| crystal | symmetry | theory | remark | E_f [eV atom⁻¹] | experimental value |
|---|---|---|---|---|---|
| PdGe2 | Cmce | r²SCAN | - | -0.15 | - |
| AlIrMnTa | F-43m | RPBE | - | -0.61 | - |
| RbLiTa2O6 | R3m | PBE | - | -2.60 | - |
| NbZrSr2O6 | P4/mmm | PBE | - | -3.05 | - |
| Co8Fe3Si5 | Pm-3m | PBE | - | -0.38 | - |
| FeNi | Pm-3m | r²SCAN | doubtful: it includes the strain energy of another functional's geometry | 0.04 | - |
| PtNi3SiGe3 | Pm | PET-OMat-S (machine-learned potential) | - | -0.36 | - |
| In2O3 | C2/m | SevenNet-l3i5 (machine-learned potential) | - | -1.51 | In2O3 (Ia-3): formation enthalpy = -930.9 kJ/mol, or -1.93 eV/atom (298 K) |
| Ni2Fe3 | P4/mmm | SevenNet-l3i5 (machine-learned potential) | - | -0.06 | - |
| Ta2TiC3 | Cmcm | PBE | doubtful: it includes the strain energy of another functional's geometry | -0.81 | - |
| Pt3CoSi4 | I4mm | MACE-MPA-0 (machine-learned potential) | - | -0.54 | - |
| Cr3CN2 | P-3m1 | PW91 | doubtful: it includes the strain energy of another functional's geometry | -0.37 | - |